{"formula": "C15 LaNi2", "sg": "Fd-3m", "xc": "r2SCAN", "Poisson's ratio νH in the Hill approximation": 0.372, "vL (polycrystal) [km s⁻¹]": 4.162, "polycrystalline transverse sound velocity [km s⁻¹]": 1.877, "θD from the mean sound velocity [K]": 248.7}